DFT results

Within PBEsol, S replacing C (next to 6 Mo) in ordered W<sub>0.25</sub>Mo<sub>0.75</sub>C in P6<sub>3</sub>/mmc, No. 194 (1 in 16) is found to have an electronic density of states near the Fermi level (within about 0.4 eV) of 0.310 states/eV per atom.